Relaxed structures from a DFT study of these cases:
- an O vacancy with 2 La in place of 2 Hf beside it near the interface of orthorhombic HfO2(100) on amorphous SiO2
- an O vacancy near the interface of orthorhombic HfO2(100) on amorphous SiO2

They can include metastable forms and reference structures, such as a clean host or a free molecule. Learned potentials proposed many of the starting structures, and made any amorphous part.

A periodic cell (Hf48La2O173Si37, charge -1, net moment 1 μB), relaxed in r2SCAN:
260
Lattice="11.2608 0 0 0.0512 11.2991 0 0 0 25.829" pbc="T T T"
O 9.624 7.949 0.011
O 11.159 10.192 0.016
O 6.695 1.043 0.119
O 2.847 6.001 0.153
O 4.914 7.627 0.221
O 9.264 1.855 0.263
O 0.325 6.739 0.314
O 7.218 8.823 0.277
O 4.849 4.117 0.398
O 2.438 10.905 0.398
Hf 9.065 4.075 0.941
Hf 2.395 1.811 0.951
Hf 1.078 4.936 0.977
Hf 3.537 9.297 1.139
Hf 11.247 8.55 1.182
Hf 5.865 2.762 1.336
Hf 4.604 5.848 1.274
Hf 6.807 10.674 1.264
Hf 10.42 0.579 1.428
Hf 8.182 7.351 1.408
O 8.757 10.664 1.732
O 4.222 1.556 1.772
O 10.858 3.634 1.822
O 6.541 6.15 1.859
O 1.844 8.38 1.887
O 0.952 1.046 2.439
O 7.668 3.278 2.394
O 2.008 3.353 2.419
O 5.333 10.008 2.415
O 9.894 7.862 2.548
O 3.201 5.52 2.633
O 8.85 5.55 2.555
O 4.148 7.837 2.647
O 6.465 0.982 2.697
O 10.994 10.156 2.659
O 0.711 6.053 2.924
O 5.289 3.95 3.01
O 7.487 8.573 3.004
O 3.028 10.616 3.001
O 9.762 1.574 3.097
Hf 4.615 0.473 3.611
Hf 0.26 2.795 3.606
Hf 7.033 5.055 3.629
Hf 2.416 7.253 3.615
Hf 9.248 9.612 3.715
Hf 7.921 1.766 4.006
Hf 3.417 4.012 3.997
Hf 10.256 6.239 4.006
Hf 5.636 8.512 3.972
Hf 1.267 10.786 3.972
O 3.472 1.91 4.429
O 10.281 4.172 4.482
O 5.797 6.444 4.461
O 1.237 8.698 4.476
O 8.056 11.005 4.501
O 0.504 1.232 5.001
O 7.268 3.511 5.028
O 9.523 8.033 5.043
O 5.04 10.27 5.022
O 2.733 5.753 5.084
O 1.662 3.486 5.172
O 8.426 5.766 5.185
O 3.919 7.999 5.226
O 10.684 10.283 5.236
O 6.135 1.246 5.254
O 9.115 1.958 5.735
O 4.652 4.19 5.689
O 0.167 6.46 5.695
O 6.903 8.733 5.691
O 2.461 10.983 5.698
Hf 2.289 1.74 6.251
Hf 9.069 4.03 6.271
Hf 4.559 6.271 6.252
Hf 0.074 8.548 6.261
Hf 6.83 10.809 6.271
Hf 10.31 0.562 6.601
Hf 5.843 2.818 6.627
Hf 1.348 5.061 6.623
Hf 8.086 7.359 6.603
Hf 3.643 9.587 6.615
O 4.116 1.677 7.15
O 10.898 3.88 7.101
O 6.395 6.142 7.101
O 1.93 8.44 7.083
O 8.648 10.676 7.122
O 0.837 1.056 7.568
O 3.156 5.554 7.63
O 9.868 7.882 7.616
O 7.627 3.368 7.678
O 5.413 10.134 7.66
O 1.973 3.3 7.831
O 8.765 5.617 7.799
O 4.303 7.859 7.814
O 11.004 10.101 7.81
O 6.515 1.097 7.857
O 0.768 6.184 8.295
O 9.734 1.638 8.372
O 5.268 3.882 8.385
O 7.485 8.408 8.369
O 3.067 10.689 8.356
Hf 2.524 7.333 8.827
Hf 4.76 0.555 8.91
Hf 0.187 2.794 8.892
Hf 6.952 5.155 8.878
Hf 9.207 9.636 8.907
Hf 3.415 3.907 9.24
Hf 10.194 6.377 9.18
Hf 1.208 10.719 9.158
Hf 7.903 1.854 9.287
Hf 5.671 8.569 9.332
O 1.291 8.67 9.634
O 10.264 4.247 9.712
O 3.464 1.813 9.848
O 5.729 6.465 9.797
O 8.081 11.116 9.817
O 0.575 1.181 10.102
O 2.7 5.696 10.146
O 9.551 8.083 10.202
O 5.098 10.374 10.287
O 7.321 3.667 10.357
O 8.392 5.894 10.373
O 3.874 7.979 10.441
O 10.611 10.344 10.369
O 6.132 1.453 10.494
O 1.607 3.425 10.492
O 4.514 4.074 10.975
O 11.243 6.368 10.981
O 6.894 8.855 11.04
O 9.137 2.124 11.051
O 2.107 10.766 11.107
Hf 2.236 1.446 11.444
Hf 9.1 4.201 11.426
Hf 4.3 6.167 11.465
Hf 6.773 10.997 11.591
Hf 10.093 0.439 11.696
Hf 1.299 5.119 11.722
Hf 8.207 7.472 11.782
La 0.436 8.587 11.773
Hf 6.029 3.221 12.047
O 6.158 5.542 12.278
O 10.888 3.863 12.379
La 3.728 9.439 12.398
O 2.359 7.028 12.542
O 8.472 11.063 12.473
O 0.454 1.455 12.63
O 3.613 0.863 12.875
O 8.872 5.744 12.931
O 9.589 8.399 12.858
O 6.223 1.411 12.987
O 2.041 3.276 13.121
O 7.839 3.593 13.235
O 5.542 10.471 13.349
O 10.793 10.555 13.254
Si 0.428 2.882 13.351
O 4.634 7.153 13.351
O 7.133 7.761 13.454
O 4.678 3.35 13.562
Si 6.109 6.565 13.61
O 0.842 5.559 13.724
Si 4.987 0.69 13.756
Si 9.97 9.429 14.049
O 2.171 9.659 14.007
Si 2.18 6.346 14.106
Si 3.272 3.671 14.206
Si 8.131 4.937 14.161
O 3.224 5.213 14.638
O 6.715 5.561 14.745
O 11.148 2.81 14.817
O 11.179 8.622 14.818
Si 1.481 8.878 15.206
O 8.83 9.661 15.168
O 2.156 7.409 15.309
O 4.808 0.97 15.365
O 2.878 2.693 15.45
O 9.061 4.955 15.489
O 0.298 0.41 15.974
Si 11.045 1.922 16.144
Si 4.099 2.094 16.325
O 9.471 1.829 16.485
O 9.4 7.432 16.525
O 5.036 3.404 16.584
Si 8.987 8.999 16.646
O 1.5 9.543 16.699
Si 9.471 5.842 16.792
Si 0.355 10.586 17.154
O 0.585 2.745 17.28
O 10.89 5.213 17.275
O 7.476 3.21 17.358
O 7.57 9.154 17.444
O 10.178 9.84 17.382
O 3.642 1.58 17.81
Si 8.699 2.293 17.817
Si 6.026 3.723 17.81
O 8.581 5.606 18.11
Si 11.119 3.877 18.175
O 6.061 5.275 18.288
O 0.62 0.122 18.507
O 8.166 0.973 18.566
O 9.744 3.165 18.709
Si 6.949 8.937 18.933
O 5.572 2.797 19.057
Si 7.356 5.887 19.087
O 5.332 8.971 19.171
Si 4.229 1.932 19.302
O 0.784 4.233 19.425
O 7.36 7.457 19.416
O 1.238 6.862 19.687
Si 8.358 0.151 19.936
O 0.542 9.362 19.944
O 7.572 10.078 19.892
Si 0.231 10.931 19.985
O 4.637 0.569 20.051
O 9.934 11.113 20.228
O 3.304 2.739 20.381
Si 1.193 5.413 20.414
O 7.522 5.111 20.493
Si 1.464 8.217 20.549
O 3.004 8.7 20.475
Si 4.607 8.762 20.623
O 2.67 5.174 20.991
O 0.935 0.45 21.132
O 7.898 1.109 21.125
O 5.112 4.407 21.223
O 5.151 7.43 21.359
Si 3.6 3.953 21.451
Si 4.648 0.212 21.639
Si 6.601 4.678 21.749
O 0.175 5.486 21.672
O 5.028 9.942 21.652
O 0.902 7.968 22.052
O 3.23 0.467 22.303
Si 7.193 1.729 22.402
O 7.205 3.331 22.373
Si 1.666 0.681 22.54
O 5.702 1.115 22.467
Si 0.39 6.621 22.817
O 6.499 5.83 22.881
Si 5.431 7.048 22.91
O 3.399 3.672 23.037
O 1.386 2.162 23.13
O 1.242 10.885 23.644
O 8.052 1.356 23.728
O 4.055 6.688 23.651
O 10.291 6.724 23.665
O 6.118 8.277 23.73
O 1.585 6.26 23.818
Si 2.518 2.842 24.125
Si 2.788 6.968 24.659
O 3.305 1.706 24.934
Si 7.894 1.881 25.231
O 2.622 8.492 25.157
Si 1.146 11.043 25.234
Si 10.12 6.398 25.26
Si 5.836 8.682 25.252
O 1.878 3.561 25.482
O 10.627 4.754 25.502
O 7.409 3.383 25.585
O 5.168 10.101 25.648
O 0.579 1.212 25.745
O 8.578 5.851 25.797

A periodic cell (Hf48La2O173Si37), relaxed in r2SCAN:
260
Lattice="11.2608 0 0 0.0512 11.2991 0 0 0 25.829" pbc="T T T"
O 9.621 7.958 0.009
O 11.156 10.204 0.012
O 6.697 1.05 0.119
O 2.842 6.004 0.173
O 4.907 7.635 0.221
O 9.263 1.869 0.279
O 0.312 6.737 0.326
O 7.214 8.824 0.275
O 4.844 4.118 0.412
O 2.435 10.905 0.394
Hf 2.399 1.815 0.941
Hf 9.063 4.081 0.939
Hf 1.069 4.93 0.953
Hf 3.533 9.293 1.12
Hf 11.246 8.559 1.172
Hf 5.869 2.764 1.338
Hf 4.606 5.855 1.273
Hf 6.805 10.677 1.253
Hf 10.423 0.585 1.421
Hf 8.184 7.359 1.405
O 8.756 10.667 1.734
O 4.223 1.558 1.772
O 10.857 3.642 1.825
O 6.541 6.155 1.866
O 1.84 8.388 1.894
O 0.953 1.055 2.439
O 7.671 3.285 2.4
O 2.014 3.365 2.419
O 5.333 10.018 2.411
O 9.897 7.869 2.545
O 8.852 5.557 2.56
O 4.147 7.85 2.647
O 6.469 0.986 2.7
O 3.229 5.53 2.657
O 10.997 10.162 2.659
O 0.721 6.056 2.935
O 5.296 3.938 3.029
O 7.487 8.578 3.009
O 3.028 10.626 3.007
O 9.767 1.578 3.103
Hf 4.612 0.478 3.6
Hf 0.266 2.8 3.597
Hf 7.032 5.06 3.627
Hf 2.415 7.258 3.606
Hf 9.246 9.622 3.703
Hf 7.923 1.774 3.999
Hf 3.421 4.015 3.999
Hf 10.262 6.246 3.997
Hf 5.633 8.521 3.963
Hf 1.267 10.793 3.965
O 3.472 1.912 4.44
O 10.287 4.178 4.488
O 5.798 6.452 4.471
O 1.241 8.704 4.486
O 8.058 11.013 4.506
O 0.508 1.24 5.004
O 7.273 3.518 5.035
O 9.527 8.04 5.038
O 5.041 10.279 5.022
O 2.732 5.761 5.096
O 1.664 3.493 5.182
O 8.427 5.773 5.186
O 3.92 8.009 5.232
O 10.682 10.291 5.239
O 6.138 1.258 5.266
O 9.119 1.966 5.741
O 4.652 4.198 5.707
O 0.161 6.465 5.71
O 6.904 8.745 5.693
O 2.456 10.988 5.708
Hf 2.288 1.744 6.246
Hf 4.556 6.279 6.246
Hf 9.078 4.032 6.255
Hf 0.075 8.557 6.251
Hf 6.836 10.817 6.262
Hf 10.313 0.569 6.593
Hf 5.845 2.825 6.625
Hf 1.348 5.066 6.621
Hf 8.088 7.368 6.58
Hf 3.642 9.595 6.606
O 10.899 3.886 7.114
O 6.395 6.152 7.109
O 1.927 8.448 7.099
O 8.651 10.692 7.126
O 4.114 1.696 7.164
O 0.836 1.064 7.577
O 3.153 5.561 7.642
O 9.864 7.891 7.607
O 7.626 3.381 7.685
O 5.411 10.148 7.658
O 1.974 3.306 7.846
O 8.771 5.622 7.792
O 4.301 7.869 7.822
O 11.008 10.107 7.82
O 6.512 1.109 7.869
O 0.77 6.187 8.323
O 9.736 1.645 8.382
O 5.268 3.89 8.425
O 7.489 8.433 8.361
O 3.07 10.706 8.365
Hf 2.515 7.337 8.821
Hf 4.754 0.577 8.904
Hf 0.185 2.794 8.89
Hf 6.969 5.154 8.855
Hf 9.214 9.649 8.902
Hf 3.405 3.911 9.241
Hf 10.175 6.395 9.154
Hf 1.211 10.728 9.159
Hf 7.905 1.856 9.284
Hf 5.685 8.613 9.292
O 10.295 4.266 9.739
O 1.3 8.675 9.661
O 5.752 6.499 9.784
O 8.075 11.116 9.819
O 3.486 1.839 9.883
O 0.587 1.186 10.118
O 2.719 5.69 10.171
O 9.542 8.086 10.181
O 5.112 10.396 10.28
O 7.312 3.674 10.361
O 8.395 5.892 10.352
O 3.88 7.993 10.442
O 10.618 10.349 10.396
O 6.139 1.473 10.517
O 1.604 3.43 10.497
O 11.192 6.388 11.022
O 6.873 8.851 11.045
O 9.131 2.123 11.053
O 4.462 4.136 11.063
O 2.123 10.773 11.112
Hf 9.084 4.202 11.422
Hf 4.419 6.205 11.378
Hf 2.245 1.445 11.461
Hf 6.803 11.002 11.588
Hf 10.114 0.457 11.72
Hf 1.189 5.117 11.672
Hf 8.202 7.469 11.766
La 0.456 8.641 11.797
Hf 6.043 3.194 12.049
O 6.231 5.605 12.242
O 10.876 3.822 12.368
La 3.799 9.47 12.351
O 2.496 6.558 12.525
O 8.491 11.075 12.483
O 0.48 1.454 12.662
O 9.58 8.441 12.798
O 3.632 0.83 12.904
O 8.882 5.739 12.925
O 6.248 1.401 12.996
O 2.067 3.277 13.113
O 7.816 3.601 13.223
O 4.674 7.203 13.277
O 10.797 10.558 13.285
Si 0.443 2.889 13.376
O 5.581 10.459 13.353
O 7.184 7.786 13.474
O 4.696 3.311 13.572
Si 6.136 6.61 13.596
O 0.758 5.483 13.738
Si 5.023 0.672 13.775
O 2.068 9.4 13.79
Si 9.938 9.422 14.038
Si 2.138 6.171 14.15
Si 3.291 3.558 14.246
Si 8.119 4.945 14.154
O 3.2 5.089 14.699
O 6.695 5.572 14.721
O 11.161 2.816 14.84
O 11.123 8.543 14.778
Si 1.433 8.764 15.114
O 8.822 9.651 15.175
O 2.121 7.307 15.273
O 4.864 0.926 15.387
O 2.877 2.548 15.444
O 9.04 4.952 15.481
O 0.324 0.41 15.959
Si 11.04 1.906 16.157
Si 4.116 2.022 16.354
O 9.463 1.79 16.483
O 9.402 7.418 16.529
O 1.55 9.522 16.544
O 4.989 3.38 16.585
Si 9.014 8.99 16.654
Si 9.461 5.828 16.793
Si 0.428 10.55 17.099
O 0.566 2.714 17.312
O 7.449 3.207 17.292
O 10.877 5.182 17.262
O 10.251 9.809 17.342
O 7.614 9.166 17.472
O 3.67 1.509 17.832
Si 8.656 2.281 17.789
Si 6.01 3.719 17.789
O 8.568 5.59 18.104
Si 11.085 3.856 18.186
O 6.05 5.269 18.267
O 0.786 0.006 18.47
O 8.069 0.992 18.553
O 9.697 3.151 18.691
O 5.578 2.792 19.044
Si 6.981 8.939 18.958
Si 7.342 5.877 19.081
O 5.363 8.993 19.189
Si 4.256 1.906 19.317
O 0.735 4.219 19.442
O 7.359 7.444 19.416
O 1.224 6.849 19.692
Si 8.376 0.17 19.907
O 7.637 10.065 19.917
Si 0.279 10.913 19.941
O 0.481 9.327 20.002
O 4.693 0.562 20.078
O 9.989 11.224 20.054
O 3.307 2.712 20.372
Si 1.174 5.399 20.418
O 2.996 8.707 20.426
O 7.508 5.093 20.481
Si 1.463 8.202 20.555
Si 4.599 8.758 20.617
O 2.657 5.147 20.974
O 0.965 0.423 21.109
O 7.961 1.088 21.144
O 5.104 4.389 21.21
Si 3.593 3.934 21.438
O 5.122 7.416 21.354
Si 4.671 0.196 21.664
Si 6.592 4.659 21.739
O 0.171 5.475 21.687
O 5.005 9.918 21.675
O 0.965 7.938 22.077
O 3.251 0.487 22.311
Si 7.226 1.712 22.403
O 7.201 3.314 22.362
Si 1.678 0.672 22.524
O 5.748 1.069 22.491
Si 0.403 6.605 22.829
O 6.484 5.813 22.869
Si 5.418 7.034 22.902
O 3.396 3.663 23.027
O 1.382 2.15 23.118
O 1.252 10.882 23.636
O 8.085 1.366 23.738
O 4.047 6.679 23.659
O 10.298 6.736 23.668
O 6.115 8.258 23.725
O 1.577 6.223 23.85
Si 2.511 2.836 24.11
Si 2.781 6.956 24.665
O 3.302 1.708 24.932
Si 7.899 1.889 25.234
O 2.608 8.482 25.162
Si 5.835 8.68 25.241
Si 1.147 11.049 25.224
Si 10.114 6.405 25.257
O 1.873 3.56 25.47
O 10.619 4.755 25.494
O 7.407 3.39 25.591
O 5.168 10.101 25.637
O 0.581 1.217 25.743
O 8.575 5.859 25.801

A periodic cell (Hf48La2O173Si37), relaxed in r2SCAN:
260
Lattice="11.2608 0 0 0.0512 11.2991 0 0 0 25.829" pbc="T T T"
O 9.62 7.962 0.011
O 11.154 10.209 0.016
O 6.697 1.053 0.122
O 2.84 6.008 0.179
O 4.905 7.639 0.223
O 9.262 1.87 0.279
O 0.311 6.74 0.33
O 7.213 8.826 0.277
O 4.843 4.12 0.418
O 2.435 10.909 0.395
Hf 2.4 1.82 0.944
Hf 9.063 4.083 0.942
Hf 1.067 4.933 0.958
Hf 3.531 9.296 1.122
Hf 11.246 8.563 1.174
Hf 5.87 2.766 1.342
Hf 4.606 5.86 1.275
Hf 6.805 10.679 1.256
Hf 10.422 0.589 1.425
Hf 8.184 7.361 1.408
O 8.756 10.67 1.738
O 4.224 1.559 1.774
O 10.856 3.643 1.828
O 6.541 6.157 1.868
O 1.839 8.392 1.898
O 0.953 1.058 2.442
O 7.673 3.287 2.404
O 2.015 3.368 2.424
O 5.333 10.021 2.413
O 9.899 7.872 2.548
O 8.854 5.559 2.562
O 4.147 7.855 2.648
O 6.469 0.989 2.706
O 3.234 5.534 2.663
O 10.997 10.165 2.662
O 0.724 6.057 2.938
O 5.299 3.937 3.035
O 7.488 8.582 3.01
O 3.027 10.629 3.009
O 9.767 1.581 3.107
Hf 4.611 0.48 3.602
Hf 0.268 2.804 3.601
Hf 7.034 5.062 3.63
Hf 2.416 7.261 3.61
Hf 9.247 9.624 3.706
Hf 7.925 1.776 4.004
Hf 3.424 4.018 4.005
Hf 10.264 6.248 4
Hf 5.633 8.524 3.963
Hf 1.266 10.797 3.968
O 3.475 1.915 4.443
O 10.29 4.181 4.491
O 5.797 6.455 4.469
O 1.242 8.707 4.491
O 8.06 11.014 4.511
O 0.509 1.244 5.008
O 7.277 3.521 5.04
O 9.529 8.043 5.042
O 5.042 10.282 5.022
O 2.735 5.765 5.103
O 1.668 3.496 5.189
O 8.431 5.776 5.186
O 3.92 8.013 5.231
O 10.683 10.295 5.243
O 6.145 1.258 5.277
O 9.122 1.968 5.747
O 4.655 4.2 5.713
O 0.164 6.466 5.715
O 6.905 8.747 5.694
O 2.454 10.993 5.71
Hf 4.561 6.283 6.248
Hf 2.291 1.749 6.251
Hf 9.081 4.036 6.259
Hf 0.076 8.559 6.255
Hf 6.839 10.816 6.266
Hf 10.316 0.572 6.598
Hf 5.848 2.826 6.631
Hf 1.354 5.071 6.628
Hf 8.091 7.368 6.581
Hf 3.639 9.599 6.603
O 10.908 3.885 7.115
O 6.404 6.147 7.098
O 1.926 8.453 7.104
O 8.652 10.7 7.135
O 4.115 1.692 7.164
O 0.838 1.073 7.58
O 3.161 5.568 7.648
O 9.867 7.894 7.616
O 7.632 3.377 7.686
O 5.406 10.153 7.654
O 8.776 5.623 7.791
O 4.297 7.88 7.816
O 11.009 10.11 7.823
O 6.508 1.111 7.889
O 1.993 3.315 7.86
O 0.774 6.188 8.33
O 9.742 1.647 8.394
O 5.272 3.882 8.428
O 7.49 8.441 8.359
O 3.067 10.72 8.368
Hf 2.517 7.34 8.826
Hf 4.745 0.58 8.905
Hf 0.196 2.804 8.892
Hf 6.97 5.153 8.857
Hf 9.216 9.645 8.909
Hf 10.171 6.397 9.163
Hf 1.208 10.733 9.164
Hf 7.917 1.847 9.288
Hf 3.42 3.937 9.26
Hf 5.682 8.62 9.277
O 10.295 4.263 9.74
O 5.727 6.503 9.721
O 1.307 8.681 9.668
O 8.072 11.107 9.828
O 3.519 1.867 9.915
O 0.592 1.199 10.122
O 2.74 5.702 10.182
O 9.521 8.081 10.196
O 8.4 5.884 10.346
O 5.111 10.402 10.274
O 7.313 3.667 10.36
O 3.888 8.007 10.44
O 10.62 10.353 10.398
O 1.621 3.442 10.504
O 6.153 1.459 10.552
O 11.205 6.385 11.019
O 9.125 2.124 11.076
O 4.54 4.198 11.085
O 6.848 8.843 11.054
O 2.119 10.792 11.111
Hf 9.085 4.208 11.425
Hf 4.465 6.257 11.391
Hf 2.244 1.459 11.468
Hf 6.803 10.963 11.606
Hf 10.117 0.456 11.73
Hf 1.211 5.128 11.679
Hf 8.158 7.455 11.79
La 0.434 8.631 11.803
Hf 6.05 3.092 12.016
O 6.372 5.963 12.165
La 3.762 9.489 12.342
O 10.883 3.832 12.37
O 2.521 6.571 12.526
O 8.493 11.071 12.486
O 0.48 1.46 12.67
O 9.577 8.434 12.799
O 3.633 0.827 12.909
O 8.903 5.742 12.941
O 6.258 1.354 13.032
O 2.076 3.279 13.11
O 7.737 3.649 13.184
O 4.659 7.277 13.321
O 10.795 10.551 13.287
Si 0.448 2.9 13.379
O 5.556 10.428 13.368
O 4.71 3.301 13.545
Si 6.155 6.783 13.623
O 7.238 7.926 13.573
O 0.788 5.488 13.738
Si 5.013 0.642 13.796
O 2.052 9.403 13.797
Si 9.933 9.413 14.041
Si 8.063 4.981 14.135
Si 2.168 6.18 14.149
Si 3.313 3.561 14.232
O 3.233 5.093 14.683
O 6.641 5.627 14.667
O 11.163 2.819 14.842
O 11.117 8.533 14.785
Si 1.427 8.758 15.121
O 8.837 9.678 15.189
O 2.13 7.308 15.281
O 4.849 0.911 15.403
O 2.886 2.557 15.433
O 8.959 4.951 15.482
O 0.311 0.406 15.966
Si 11.035 1.905 16.158
Si 4.109 2.023 16.358
O 9.457 1.799 16.479
O 9.375 7.414 16.517
O 4.992 3.375 16.584
O 1.542 9.52 16.551
Si 9.008 8.992 16.657
Si 9.427 5.824 16.78
Si 0.419 10.544 17.107
O 10.846 5.167 17.224
O 0.562 2.712 17.313
O 7.444 3.208 17.304
O 10.249 9.794 17.36
O 7.608 9.17 17.476
O 3.653 1.52 17.836
Si 8.653 2.281 17.791
Si 6.004 3.719 17.795
O 8.564 5.596 18.114
Si 11.073 3.861 18.173
O 6.044 5.271 18.269
O 0.777 0.006 18.476
O 8.068 0.988 18.55
O 9.694 3.15 18.693
O 5.565 2.796 19.049
Si 6.975 8.944 18.961
Si 7.333 5.88 19.085
O 5.357 9.003 19.192
Si 4.241 1.911 19.321
O 0.724 4.246 19.421
O 7.347 7.448 19.421
O 1.218 6.865 19.693
Si 8.369 0.175 19.911
O 7.633 10.068 19.922
Si 0.271 10.922 19.949
O 0.469 9.337 20.023
O 4.678 0.567 20.081
O 9.982 11.236 20.067
O 3.294 2.718 20.378
Si 1.166 5.412 20.411
O 2.99 8.723 20.429
O 7.498 5.096 20.485
Si 1.459 8.213 20.564
Si 4.593 8.768 20.62
O 2.648 5.154 20.967
O 0.961 0.437 21.112
O 7.946 1.1 21.14
O 5.094 4.395 21.213
Si 3.582 3.943 21.439
O 5.112 7.424 21.356
Si 4.663 0.203 21.668
Si 6.582 4.664 21.743
O 0.166 5.481 21.684
O 5.002 9.925 21.679
O 0.97 7.939 22.087
O 3.244 0.492 22.318
Si 7.217 1.719 22.405
O 7.191 3.321 22.369
Si 1.672 0.68 22.529
O 5.74 1.077 22.494
Si 0.402 6.605 22.832
O 6.475 5.82 22.872
Si 5.411 7.041 22.904
O 3.386 3.675 23.029
O 1.376 2.157 23.124
O 1.245 10.888 23.638
O 8.079 1.37 23.738
O 4.041 6.686 23.662
O 10.297 6.737 23.67
O 6.111 8.264 23.726
O 1.574 6.218 23.855
Si 2.507 2.843 24.113
Si 2.776 6.957 24.669
O 3.301 1.716 24.933
Si 7.897 1.892 25.235
O 2.601 8.484 25.166
Si 5.833 8.684 25.243
Si 1.144 11.054 25.227
Si 10.113 6.408 25.26
O 1.871 3.564 25.476
O 10.618 4.757 25.498
O 7.406 3.393 25.595
O 5.167 10.105 25.64
O 0.58 1.222 25.747
O 8.574 5.861 25.803
